## SnAg2GeTe4 [Fmm2]
HSE12s results
density of states N(E) averaged over approximately EF ± 0.4 eV: 0.063 states/eV per atom